DFT results

When δ-gallium selenide is calculated with GLLB-SC, the average electron effective mass is 0.13 m₀. In experiments on GaSe (phase not stated), the electron mass is 0.3 m_e (along c, direct-gap conduction band minimum).
We ran WC on C on the N site (CN) in HfZrN2 (space group P-6m2) (with 5.56% carbon) and found that its average DOS within approximately ±0.4 eV of the Fermi level is 0.258 states/eV per atom.
We ran PBE on a neutral Ge vacancy (VGe) (next to 4 Ge) in Ge7C (space group P-43m) (Ge-rich limit, 32-atom supercell) (remark: doubtful: it includes the strain energy of another functional's geometry) and found that its E_f is 0.43 eV.
When Si substituting for N (site 1 of 3) in Sc4AlInN6 (space group C2) (1 in 24) is calculated with LDA (remark: doubtful: it includes the strain energy of another functional's geometry), the substitution energy E_sub is 7.76 eV.
When HfZrO4 (space group Pc) is calculated with HSE06, the calculated band-gap energy is 5.70 eV.
We ran PBE on a (100) slab of CeRuPO (space group P4/nmm) (d_slab = 4.0 Å) (remark: doubtful) and found that its average DOS within approximately ±0.2 eV of the Fermi level is 1.325 states/eV per atom.
When the (11-20) surface of In2AlSb2As (space group P3m1) (4.4 Å film) is calculated with PBEsol, the ionization potential (IP) is 5.05 eV.
We ran vdW-DF-cx on Si3Ge2C3 (space group Fmm2) and found that its calculated band-gap energy is 0.48 eV.